wurtzite Ga0.75Sc0.25N with Lu on 4.17% of the cation sites, stress-free, one quasi-random Ga34Sc12Lu2N48 cell
functional: HSE
remark: not checked against measurements
static dielectric constant in the c-plane, strain-clamped: 10.18
static dielectric constant parallel to c at constant strain, ε∥^S: 12.45

wurtzite AlN with Sc on 25% of the cation sites, stress-free, one quasi-random Al36Sc12N48 cell
functional: DFT-LDA
static dielectric constant in the c-plane, strain-clamped: 9.39
static dielectric constant parallel to c at constant strain, ε∥^S: 12.58

wurtzite AlN co-doped with Zn (12.5% of cation sites) and Zr (12.5% of cation sites), zero external stress, random alloy modelled by one Al36Zn6Zr6N48 SQS
functional: r²SCAN
static dielectric constant in the c-plane, strain-clamped: 9.48
static dielectric constant parallel to c at constant strain, ε∥^S: 14.00

w-AlN:Nd with Nd at 16.7% of cation sites, zero external stress, random alloy modelled by one Al40Nd8N48 SQS
functional: DFT-LDA
static dielectric constant in the c-plane, strain-clamped: 10.51
static dielectric constant parallel to c at constant strain, ε∥^S: 12.45